formula  space group  system  functional  remark  result
diamond cubic silicon  Fd3̄m, No. 227  N_Si–Zn_Si complex, charge -1, C3v symmetry, atom: the defect's N, with 3 Si as neighbours  r²SCAN  -  Einstein frequency along the stiffest axis (all other atoms fixed) 576 cm-1; middle principal Einstein frequency of the atom with the rest of the lattice held fixed 571 cm-1; lowest vibrational wavenumber from the single-atom partial Hessian (all other atoms frozen) 326 cm-1
monoclinic hafnium oxide  -  N_O–N_O complex, charge +4, at a 3-fold site of O, C1 symmetry, atom: the other of the defect's two N, with 1 N and 2 Hf as neighbours  r²SCAN  -  Einstein frequency along the stiffest axis (all other atoms fixed) 1581 cm-1; middle principal Einstein frequency of the atom with the rest of the lattice held fixed 383 cm-1; lowest vibrational wavenumber from the single-atom partial Hessian (all other atoms frozen) 316 cm-1
cubic calcium fluoride  -  O_F–Hᵢ complex, charge 0, C3v symmetry, atom: the defect's H, with 1 O and 3 Ca as neighbours  r²SCAN  -  Einstein frequency along the stiffest axis (all other atoms fixed) 3629 cm-1; middle principal Einstein frequency of the atom with the rest of the lattice held fixed 788 cm-1; lowest vibrational wavenumber from the single-atom partial Hessian (all other atoms frozen) 785 cm-1
4H-SiC  P63mc  O on C's site next to P on C's site, 4H polytype, charge +1, C1 symmetry, atom: the defect's O, with 2 Si as neighbours  r²SCAN  -  Einstein frequency along the stiffest axis (all other atoms fixed) 786 cm-1; middle principal Einstein frequency of the atom with the rest of the lattice held fixed 412 cm-1; lowest vibrational wavenumber from the single-atom partial Hessian (all other atoms frozen) 327 cm-1
wurtzite aluminum nitride  -  O_N–Zr_Al complex, charge 0, Cs symmetry, atom: the defect's O, with 3 Al and 1 Zr as neighbours  r²SCAN  the ground state's spin is unsure  Einstein frequency along the stiffest axis (all other atoms fixed) 618 cm-1; middle principal Einstein frequency of the atom with the rest of the lattice held fixed 530 cm-1; lowest vibrational wavenumber from the single-atom partial Hessian (all other atoms frozen) 358 cm-1
alpha-alumina  -  Ge_Al–Hᵢ complex, charge -2, C3 symmetry, atom: the defect's H, with 1 Ge and 1 Al as neighbours  r²SCAN  -  Einstein frequency along the stiffest axis (all other atoms fixed) 2431 cm-1; middle principal Einstein frequency of the atom with the rest of the lattice held fixed 1187 cm-1; lowest vibrational wavenumber from the single-atom partial Hessian (all other atoms frozen) 1182 cm-1
quartz (silica)  P3₂21, No. 154  P_Si–Zr_Si complex, charge +1, C1 symmetry, atom: the defect's P, with 4 O as neighbours  PBEsol at r²SCAN's lattice  -  Einstein frequency along the stiffest axis (all other atoms fixed) 773 cm-1
monoclinic zirconia  -  Fᵢ–Hᵢ complex, charge 0, C1 symmetry, atom: the defect's F, with 3 Zr and 6 O as neighbours  r²SCAN  the structure may be metastable in r2SCAN  Einstein frequency along the stiffest axis (all other atoms fixed) 465 cm-1; middle principal Einstein frequency of the atom with the rest of the lattice held fixed 376 cm-1; lowest vibrational wavenumber from the single-atom partial Hessian (all other atoms frozen) 225 cm-1